DFT results

the gas-phase reaction BiH2(vinyl) → BiH2 + vinyl by PBE0-D3(BJ) => Bi-C distance to the leaving ligand in the reactant 2.228 Å, total Wiberg-Mayer bond order to the leaving ligand 0.94, relaxed force constant of the bond that breaks 197 N/m, Bader charge on the leaving ligand in the reactant -0.32 e, electronic dissociation energy to unrelaxed fragments 266 kJ/mol
the gas-phase reaction BiMe2Ph → BiMe2 + Ph by PBE0-D3(BJ) => Bi-C distance to the leaving ligand in the reactant 2.242 Å, total Wiberg-Mayer bond order to the leaving ligand 0.90, relaxed force constant of the bond that breaks 193 N/m, Bader charge on the leaving ligand in the reactant -0.36 e, electronic dissociation energy to unrelaxed fragments 277 kJ/mol
the gas-phase reaction BiMeCl2 → BiCl2 + Me by PBE0-D3(BJ) => Bi-C distance to the leaving ligand in the reactant 2.228 Å, total Wiberg-Mayer bond order to the leaving ligand 0.95, relaxed force constant of the bond that breaks 190 N/m, Bader charge on the leaving ligand in the reactant -0.26 e, electronic dissociation energy to unrelaxed fragments 259 kJ/mol